Calculated properties

| Formula | Space group | Functional | Result |
|---|---|---|---|
| Ga<sub>2</sub>CoLa<sub>6</sub> | P-62m | r2SCAN | cobalt electric field gradient (V<sub>zz</sub>) 6.14 ×10²¹ V/m²; EFG asymmetry parameter η at the Co site 0.00; Co quadrupolar coupling constant C<sub>Q</sub> (absolute value) 62.3 MHz; highest nuclear quadrupole resonance frequency of cobalt 13.4 MHz; gallium electric field gradient (V<sub>zz</sub>) 6.59 ×10²¹ V/m²; EFG asymmetry parameter η at the Ga site 0.00 |
| orthorhombic PrIn2Cl5 | Pnma, orthorhombic | r²SCAN+rVV10 | hole effective mass along the b axis 0.35 m_0; hole mass along the a-axis 0.89 m_0; c-axis hole effective mass 0.94 m_0 |